Computed values

DFT (PBEsol) gives monoclinic ordered Ga0.5Al1.5O3 (Cm) (+1.5% biaxial strain in (001), no Poisson relaxation) (remark: doubtful) a hole mass (harmonic mean over directions) of 4.180 m_e.

DFT (PBE) predicts that monoclinic ordered In0.5Al1.5O3 (Cm) (remark: doubtful) has a hole mass (harmonic mean over directions) of 2.931 m_e.

r2SCAN meta-GGA gives thenardite (sodium sulphate) (under biaxial strain of +1.5% in the (001) plane) (remark: doubtful) a hole mass (harmonic mean over directions) of 4.789 m_e.

mBJ predicts that SrAl2ZrO6 (I-42m) has a hole mass (harmonic mean over directions) of 1.196 m_e.